Calculated properties

We ran DFT (r2SCAN) on Hg2ZnS3 [Cmc21] and found that its atomic volume is 23.6 Å^3/atom.
We ran DFT (r2SCAN) on Cd substituting for Mn in CrMnFeGa [F-43m] (1 in 8) (remark: doubtful) and found that its DOS within ~0.4 eV of EF is 1.058 states/eV per atom, its spin polarization near the Fermi level is -41.52 %, its net μ_spin per cell is 15.01 Bohr magnetons and its maximum local spin moment is 2.794 Bohr magnetons.
We ran DFT (r2SCAN) on monoclinic ordered Zn0.375Cd0.625S [Cm, no. 8] (remark: doubtful: it includes the strain energy of another functional's geometry) and found that its formation energy referenced to the P63mc phases of ZnS and CdS is 17.29 meV per atom.
We ran r2SCAN+D3(BJ) on a neutral phosphorus antisite on the antimony site (P(Sb)) (site 2 of 5) in triclinic In5AlPSb5 [P1, no. 1] (36-atom cell, from the pure elements) and found that its defect formation enthalpy ΔHf is -0.09 eV.
We ran HISS+SOC on hexagonal BaPdP [P63/mmc, no. 194] and found that its theoretical band gap Eg is 0.00 eV.
We ran DFT (r2SCAN) on a neutral In vacancy (next to 1 As and 3 P) in In2Ga5P2As5 [Cm] (42-atom cell, from the pure elements) and found that its defect formation enthalpy ΔHf is 4.38 eV.
We ran HSE06+D3 on a 2D form of rhombohedral Ca2SCl2 [R-3m, no. 166] (2 layers) and found that its conduction band minimum below the vacuum level is 2.88 eV.
When a (10-10) slab of trigonal Ni2H [P-3m1, no. 164] (10.9 Å film) is calculated with PBEsol+DMFT, the maximum PM-phase persistent d-shell moment is 0.614 Bohr magnetons, the maximum equal-time d-shell moment is 1.027 Bohr magnetons and the quasiparticle mass enhancement factor m*/mb is 2.392.
We ran rev-vdW-DF2 on hafnium incorporated on the tantalum sublattice (Hf(Ta)) in tetragonal Ta2Nb2Ru [I4/mmm, no. 139] (1 in 10) (remark: doubtful: it includes the strain energy of another functional's geometry) and found that its ΔE_sub is -0.28 eV.
We ran N12 on zirconium incorporated on the gold sublattice (Zr(Au)) in α-TiAu (12.5% Zr) and found that its DOS within ~0.4 eV of EF is 0.907 states/eV per atom.
We ran rMS-RPBEl on monoclinic Ti6V2FePt3N3 [C2/m, no. 12] and found that its spin polarization near the Fermi level is 16.61 % and its maximum local spin moment is 1.579 Bohr magnetons.
When a (001) slab of orthorhombic Ti5MoMn6 [Immm, no. 71] (18.7 Å film) is calculated with DFT (r2SCAN) (remark: doubtful), the DOS within ~0.2 eV of EF is 0.759 states/eV per atom, the spin polarization near the Fermi level is -57.95 % and the maximum local spin moment is 3.210 Bohr magnetons.
We ran r2SCAN+D3(BJ) on monoclinic Zn2GeSi2O8 [C2/m, no. 12] and found that its theoretical band gap Eg is 2.84 eV.
We ran HSE03 on Ru substituting for Co (site 2 of 10) in Co10NiCu [P3m1] (10% Ru) and found that its DOS within ~0.4 eV of EF is 0.393 states/eV per atom, its spin polarization near the Fermi level is -22.51 %, its net μ_spin per cell is 18.83 Bohr magnetons and its maximum local spin moment is 2.092 Bohr magnetons.
We ran DFT (r2SCAN) on tetragonal CoTi2Si2 [P4/mbm, no. 127] and found that its cell parameter a is 5.897 Å, its c-axis lattice parameter is 3.909 Å, its calculated density is 5.152 g/cm³, its mean NN distance is 2.373 Å and its shortest nearest-neighbor distance is 2.269 Å.
When selenium incorporated on the tellurium sublattice (Se(Te)) in monoclinic SiTeI [C2/m, no. 12] (8.33% Se) is calculated with DD-r2SCANH (remark: doubtful: the k-mesh, or the interpolation on it, may be too coarse), the theoretical largest energy gap near the Fermi level is 2.362 eV and the theoretical HOMO-LUMO gap is 2.362 eV.